Within vdW-DF-C09, an Au-on-Cu substitution (AuCu) in Y-Cu-Al compound YCu4Al2 in I4/mmm (substitution level 1/16) (remark: doubtful: it includes the strain energy of another functional's geometry) is found to have an energy of substitution of -0.53 eV.

An Al-on-Cu substitution (AlCu) (site 1 of 2) in tetragonal Cu3AsS4 (substitution level 1/12) was studied in hybrid DFT (HSE06), where its energy of substitution equals -0.61 eV.

A Sn-on-Si substitution (SnSi) (site 7 of 11) in Si11C3 in Cm (substitution level 1/33) was studied in DFT (r2SCAN), where its energy of substitution equals 1.62 eV.

Within DFT (PBEsol), a Fe-on-Mn substitution (FeMn) in chromium manganese arsenide CrMnAs in P4/nmm (substitution level 1/8) is found to have an energy of substitution of 0.27 eV.

Within WC, La substituting for Ba in Ba2Ti5O9 in P4/mmm (1 in 4) (remark: doubtful: it includes the strain energy of another functional's geometry) is found to have an energy of substitution of -0.70 eV.

A Zn-on-Ir substitution (ZnIr) (site 1 of 2) in Nb-Ir compound NbIr in Pmma (substitution level 1/12) was studied in AM05 (remark: doubtful: it includes the strain energy of another functional's geometry), where its energy of substitution equals 1.03 eV.

A W-on-Nb substitution (WNb) in Heusler NbCo2Al in Fm-3m (substitution level 1/8) was studied in DFT (r2SCAN), where its energy of substitution equals 0.78 eV.

A Ga-on-Cu substitution (GaCu) in Cu-Al compound Cu2Al3 in P-3m1 (substitution level 1/12) was studied in DFT (r2SCAN), where its energy of substitution equals 1.73 eV.

Within AM05, a Pb-on-Bi substitution (PbBi) (site 1 of 2) in calcium bismuth ruthenium oxide CaBi2RuO6 in R3 (substitution level 1/6) (remark: doubtful: it includes the strain energy of another functional's geometry) is found to have an energy of substitution of 0.26 eV.

A Zn-on-In substitution (ZnIn) in Zr-Pd-Cu-In compound Zr2PdCu3In2 in P-4m2 (substitution level 1/8) was studied in PET-OMat-S (machine-learned potential), where its energy of substitution equals 0.10 eV.

A Br-on-S substitution (BrS) (next to 1 Hf) in Ba2HfOS3 in Immm (substitution level 1/15) was studied in PET-OMat-S (machine-learned potential), where its energy of substitution equals -0.07 eV.

Mn substituting for Zn in Cu2ZnSnS4 in I-4 (1 in 4) was studied in PET-OMat-S (machine-learned potential), where its energy of substitution equals 0.35 eV.

Within DFT (r2SCAN), Ba substituting for La in MgLaYAl in F-43m (1 in 8) (remark: doubtful: it includes the strain energy of another functional's geometry) is found to have an energy of substitution of 1.06 eV.

Se substituting for Te (4-fold site) in Hf3PTe3 in P21/m (1 in 12) was studied in PET-OMat-S (machine-learned potential), where its energy of substitution equals -0.68 eV.

A P-on-N substitution (PN) (site 1 of 5) in tantalum tungsten molybdenum nitride TaW3MoN5 in P3m1 (substitution level 1/20) was studied in r2SCAN+D3(BJ)-ATM, where its energy of substitution equals 1.29 eV.

Within hybrid DFT (HSE06), Ru substituting for Ge in rutile GeO2 in P42/mnm (1 in 8) is found to have an energy of substitution of 1.94 eV.

Within r2SCAN+D3(BJ), a Cl-on-S substitution (ClS) in ZrSSe in P63mc (substitution level 1/8) is found to have an energy of substitution of -0.12 eV.

Within DFT (LDA), Au substituting for Hg (site 1 of 2) in MgCd3Hg2S6 in Cm (1 in 6) (remark: doubtful: it includes the strain energy of another functional's geometry) is found to have an energy of substitution of 1.43 eV.

Within DFT (LDA), Si substituting for Ga in In3GaAl4P8 in P3m1 (1 in 4) (remark: doubtful: it includes the strain energy of another functional's geometry) is found to have an energy of substitution of 1.16 eV.

A Sn-on-Si substitution (SnSi) (site 2 of 2) in calcium silver silicide Ca2AgSi3 in Fmmm (substitution level 1/12) was studied in r2SCAN-L (remark: doubtful: it includes the strain energy of another functional's geometry), where its energy of substitution equals 0.50 eV.

Within PET-OMat-S (machine-learned potential), a Mn-on-Ga substitution (MnGa) (3-fold site) in iron trigallide in P42/mnm (substitution level 1/24) is found to have an energy of substitution of 1.32 eV.

Within r2SCAN+SOC, an Ir-on-Pt substitution (IrPt) (4-fold site) in yttrium iron platinum germanide Y2FePt3Ge4 in P-4m2 (substitution level 1/12) is found to have an energy of substitution of 0.20 eV.

Al substituting for Ge (site 1 of 2) in Ni2Ge in P-62m (1 in 9) was studied in DFT (r2SCAN), where its energy of substitution equals -0.34 eV.

Within rMS-RPBEl, an Ag-on-Mg substitution (AgMg) in Ba-Sr-Mg-In compound BaSrMgIn in F-43m (substitution level 1/8) (remark: doubtful: it includes the strain energy of another functional's geometry) is found to have an energy of substitution of -0.22 eV.

Within DFT (r2SCAN), an Al-on-Zn substitution (AlZn) (site 1 of 2) in magnesium cadmium zinc oxide MgCdZn4O6 in P3 (substitution level 1/12) is found to have an energy of substitution of -2.99 eV.

Within DFT (r2SCAN), O substituting for N in AcZn2PN4 in I-42m (1 in 16) is found to have an energy of substitution of -1.16 eV.

Within PET-MAD-S 1.6+D3(BJ) (machine-learned potential), a Pb-on-In substitution (PbIn) (site 2 of 4) in In7P5As2 in I-4m2 (substitution level 1/14) is found to have an energy of substitution of 1.34 eV.

Zr substituting for Sc (6-fold site) in Sc2CoSiGe in C2/m (1 in 12) was studied in DFT (r2SCAN), where its energy of substitution equals 0.08 eV.

An Au-on-Pd substitution (AuPd) (13-fold site) in Zr-Pd-Zn compound Zr3Pd2Zn in P4mm (substitution level 1/8) was studied in TM (remark: doubtful: it includes the strain energy of another functional's geometry), where its energy of substitution equals 0.32 eV.

A Ti-on-Zr substitution (TiZr) (site 3 of 3) in HfZr3C2N2 in Pmm2 (substitution level 1/12) was studied in DFT (PBEsol), where its energy of substitution equals 0.37 eV.

Within OFR2, Pb substituting for In (site 2 of 3) in InTe in C2/m (1 in 18) (remark: doubtful: it includes the strain energy of another functional's geometry) is found to have an energy of substitution of 0.85 eV.

An Au-on-Mg substitution (AuMg) (site 2 of 3) in magnesium mercury zinc sulfide Mg3HgZn2S6 in Cm (substitution level 1/9) was studied in DFT (PBEsol), where its energy of substitution equals 4.08 eV.